Calculated properties

OH-terminated amorphous SiO<sub>2</sub> (4.1 OH nm⁻²), tris(tert-butoxy)(hydroxy)silane adsorbed on a full inhibitor layer of (dimethylamino)trimethylsilane (bound by SiMe3(NMe2) + H* → SiC3H9* + C2H7N; 2.8 per nm²), surface cell area 1.45 nm²; transition-state theory on ωB97M-V//r2SCAN+rVV10 (remark: not checked against measurements; one patch of a glass that a learned potential made; the slab has a lower form; with estimated vibrations); log10 of the rate constant for non-dissociative desorption in s⁻¹ at 150 °C 11.1; log10 of the rate constant for non-dissociative desorption in s⁻¹ at 250 °C 12.7